{"formula": "a-InGaZnO4 (6.9 OH/nm²)", "case": "reaction O-H* + InCp → O-In* + CpH (first ligand exchange), 1.16 nm² supercell", "xc": "HSE06-D3(BJ)//r²SCAN+rVV10", "remark": "one patch of a glass that a learned potential made", "slab ε_LUMO referenced to the vacuum level (after the step, any evolved gas removed) [eV]": -3.66}
{"formula": "a-In–Ga–Zn–O with cation ratio In:Ga:Zn = 1:2:1", "case": "O atom (bonded to 1 In and 2 Ga; 3.94 Å from the defect) at an O vacancy holding one H (charge -1; as H on metal; the missing O was bonded to 1 In, 1 Ga and 1 Zn; nearest metals Zn at 1.7 Å, Ga at 1.9 Å, In at 2.6 Å, Ga at 3.0 Å and Ga at 3.4 Å)", "xc": "HSE06 on r²SCAN geometries", "remark": "such values missed their lab check; a learned potential made the glass; it may ionize in a larger cell; metals trap two of the electrons, and in HSE06 such forms are almost never as stable as charge +1", "¹⁷O C_Q [MHz]": 5.59}
{"formula": "the aqueous oxidation of the Si-Si bond of Si(OH)3-SiH2OH (a cluster model of silicon) by H2O2", "case": "3 further explicit waters, etchant at 1 mol/L, multistep oxidation", "xc": "ωB97M-V/C-PCM//B3LYP-D4", "remark": "this method missed its lab check", "Gibbs energy of activation at 25 °C taken as the largest increase from the reactants or any preceding minimum [kJ mol⁻¹]": 95.9, "log10 of the Eyring rate constant per bond (s⁻¹) at 25 °C and 1 M etchant": -4.0}
{"formula": "regular O atom near the interface of SiO2 on Si0.75Ge0.25(001) strained to Si", "case": "0.3 Å into the Si0.75Ge0.25 from interface 1, total charge +1, reaction: H in a bond of the channel → H on the interface's O", "xc": "r²SCAN", "remark": "one path at one site in one model; only H's modes are counted; not checked against measurements", "zero-point energy of the transition state minus that of the reactant state, with hydrogen [eV]": -0.111, "ZPE correction to the forward barrier (D) [eV]": -0.078, "ΔZPE‡_rev (H) [eV]": -0.197, "zero-point shift of the backward barrier, ²H [eV]": -0.139, "ZPE correction to the reaction energy (H) [eV]": 0.086, "ZPE(final state) − ZPE(initial state), D isotope [eV]": 0.061}